hybrid DFT (HSE06) gives a Ta_Mo center in Ca2 Mo1 O6 Sc1 (C2/m) (substituted fraction x = 1/4) (remark: doubtful: it includes the strain energy of another functional's geometry) an energy of substitution of -4.18 eV. DFT-LDA gives a Ge_Si center in Mg1 Ni2 Si2 (I4/mmm) (substituted fraction x = 1/10) (remark: doubtful: it includes the strain energy of another functional's geometry) an energy of substitution of 0.44 eV. DFT (r2SCAN) predicts that a Pb_Zn center in gahnite (ZnAl2O4) (substituted fraction x = 1/4) has an energy of substitution of 4.10 eV. DFT (PBEsol) predicts that a Cd_Pd center (5-fold site) in Ba2 Ga4 Pd3 Pt1 (C222) (substituted fraction x = 1/9) has an energy of substitution of 0.97 eV. DFT (r2SCAN) predicts that a Zn_Bi center in Bi1 O3 Y1 (C2/c) (substituted fraction x = 1/8) has an energy of substitution of 1.62 eV. rVV10 predicts that an Au_Ta center (site 1 of 2) in Se3 Ta1 (P21/m) (substituted fraction x = 1/12) has an energy of substitution of 4.15 eV. DFT (r2SCAN) gives a Hg_In center in In1 S1 Sb1 Sn1 (R3m) (substituted fraction x = 1/8) (remark: doubtful) an energy of substitution of 1.00 eV. r2SCAN+rVV10 gives a Zr_Mo center in MoO3-II (substituted fraction x = 1/8) an energy of substitution of 0.29 eV.